DFT results

CuNa2RbO2 [I4mm, tetragonal] was studied in r2SCAN + spin-orbit coupling, where its r2SCAN band gap with spin-orbit coupling equals 2.00 eV.
Within DFT (r2SCAN), ScCeLi2Se4 [P2/m, monoclinic] is found to have a saturation magnetisation μ_0M_s of 0.063 T.
Sn6RhBa2 [P-3m1, trigonal] was studied in DFT (r2SCAN), where its mean Ba Bader volume equals 27.4 Å³, its mean Rh Bader volume equals 22.7 Å³ and its mean Sn Bader volume equals 29.7 Å³.
GaInPd2Ca [P4/nmm, tetragonal] was studied in DFT (r2SCAN), where its ⟨q_Bader⟩(Ca) equals 1.46 e, its ⟨q_Bader⟩(Pd) equals -0.95 e, its ⟨q_Bader⟩(In) equals 0.22 e and its ⟨q_Bader⟩(Ga) equals 0.21 e.